First-principles data

Task: estimate the r²SCAN result for Cd2SnSe3S (P1).
Answer: volume 28.2 Å³ per atom